Q: What does r²SCAN+rVV10 give for ordered RbSbSe<sub>1.5</sub>S<sub>0.5</sub> [P1, no. 1]?
A: The C<sub>24</sub> is -1.6 GPa, the C<sub>25</sub> is 0.4 GPa, the C<sub>26</sub> is 1.3 GPa, the C<sub>34</sub> is -6.7 GPa, the C<sub>35</sub> is -1.0 GPa and the C<sub>36</sub> is 2.6 GPa.

Q: What does DFT (r2SCAN) give for Mg<sub>3</sub>AuZn [Imma, no. 74]?
A: The width of the photon-energy range with hyperbolic dispersion is 0.00 eV and the mean interband ε″ (800–2500 nm) is 49.

Q: What does r²SCAN+rVV10 give for TlCdVO<sub>4</sub> [P2<sub>1</sub>/m, no. 11]?
A: The atomic volume is 16.6 Å^3/atom.

Task: estimate the DFT (r2SCAN) result for Zr4Al3 [P6/mmm].
Answer: CIE 1976 lightness 82, CIE 1976 a* coordinate 0.00, yellowness (b*) 4 and CIELAB chroma 4